First-principles data

Formula & Symmetry & Method & Lattice parameter along the a axis [Å] & Unit cell dimension c [Å] \\
\hline
tetragonal La5Cu2Bi & I4/mcm, tetragonal & r2SCAN & 8.419 & 13.55 \\
tetragonal Ti2Si & I4/mcm, tetragonal & r2SCAN & 6.133 & 4.920 \\